Simulation summary

Task: estimate the band alignment in G0W0 (on r²SCAN's bands) result for a (100)-oriented surface of orthorhombic lanthanum indate (remark: about 0.4 eV less on a face of like energy).
Answer: IP (G0W0, most stable surface) 7.19 eV and electron affinity χ at the G_0W_0 level 2.41 eV

Q: What does band alignment in G0W0 (on r²SCAN's bands) give for the (130) surface of Ba4SnS5 in I4?
A: The IP (G0W0, most stable surface) is 4.94 eV and the EA (G0W0, most stable surface) is 1.81 eV.

Task: estimate the band alignment in G0W0 (on r²SCAN's bands) result for the (110) surface of Tl2Pt2O7 in Fd-3m (remark: a learned potential puts a cut that couldn't be used 0.15 J/m² lower).
Answer: IP (G0W0, most stable surface) 6.81 eV and EA (G0W0, most stable surface) 5.11 eV

Task: estimate the band alignment in G0W0 (on r²SCAN's bands) result for a (11$\bar{2}$0)-oriented surface of InAsO$_{3}$ in R3m, no. 160 (remark: a learned potential puts a cut that couldn't be used 0.08 J/m² lower).
Answer: IP (G0W0, most stable surface) 9.16 eV and EA (G0W0, most stable surface) 3.95 eV

Q: What does band alignment in G0W0 (on r²SCAN's bands) give for the (100) surface of Sr3Al2O6 in P21/c?
A: The IP (G0W0, most stable surface) is 5.22 eV and the electron affinity χ at the G_0W_0 level is -1.42 eV.

Task: estimate the band alignment in G0W0 (on r²SCAN's bands) result for a (11$\bar{2}$0)-oriented surface of monocalcium aluminate in P6$_{3}$22, no. 182 (remark: about 1.7 eV less on a face of like energy; a learned potential puts a cut that couldn't be used 0.34 J/m² lower; the crystal distorts in a learned potential).
Answer: IP (G0W0, most stable surface) 9.12 eV and electron affinity χ at the G_0W_0 level 3.05 eV

Q: What does band alignment in G0W0 (on r²SCAN's bands) give for the (20-1) surface of Bi2(SO4)3 in C2/c?
A: The IP (G0W0, most stable surface) is 10.04 eV and the electron affinity χ at the G_0W_0 level is 2.95 eV.

Q: What does band alignment in G0W0 (on r²SCAN's bands) give for a (111)-oriented surface of double perovskite Ba$_{2}$ZnUO$_{6}$ (remark: edges about 1.2 eV deeper on a face of like energy)?
A: The IP (G0W0, most stable surface) is 5.44 eV and the EA (G0W0, most stable surface) is 1.11 eV.